{"formula": "sapphire (aluminum(III) oxide)", "case": "vacancy–gallium defect pair (V_O–Ga_Al), charge state -2", "xc": "r²SCAN", "Bader charge of Al (mean over 2 atoms 2.8 Å from the defect's centre, the higher in value of 2 sorts there) [e]": 2.52, "Bader charge of Al (one atom 3.0 Å from the defect's centre) [e]": 2.49, "Bader charge of O (mean over 2 atoms 3.1 Å from the defect's centre) [e]": -1.69, "Bader charge of Al (one atom 3.1 Å from the defect's centre) [e]": 2.52, "Bader charge of O (mean over 2 atoms 3.2 Å from the defect's centre) [e]": -1.69, "Bader charge of Al (one atom 3.9 Å from the defect's centre) [e]": 2.51}
{"formula": "AlN(0001) with 0.75 F per top-layer Al atom", "case": "surface Al atom (bonded to 3 N, and to C of the adsorbate; 1.7 Å below the adsorbate-free surface's top heavy atom) beside intact adsorbed InMe3, adsorbate coverage of 1.00 per nm²", "xc": "r²SCAN on r²SCAN+rVV10 geometries", "remark": "the slab has an unscreened polarization field; partly dissociated, with a bond stretched by over 18%; at best metastable, as a reacted form is lower; a bond of the surface opens", "Bader charge of Al (ground state) [e]": 2.37, "Bader charge of Al (with the core hole, counting its charge) [e]": 2.56}